First-principles data

compound & symmetry & theory & result \\
\hline
ordered Cs$_{0.5}$Na$_{0.5}$Zr$_3$CoP$_2$S$_2$ & R-3m & r²SCAN & calculated density 5.07 g/cm³; signed distance to the hull of all other phases (positive above) 99 meV/atom; cohesive energy (E$_{coh}$) 5.35 eV per atom; density of states at the Fermi energy 0.21 per eV per atom \\
CdAu$_2$O$_4$ & I4$_1$/a & r²SCAN & incompressibility 123 GPa \\
Zr$_5$Te$_6$ & P6$_3$/mmc & r²SCAN+rVV10 & atomic volume 26 Å³ per atom \\
ordered Cs$_{5.5}$Na$_{0.5}$MgGe$_8$ & P2$_1$ & HSE06 & calculated band gap 1.9 eV \\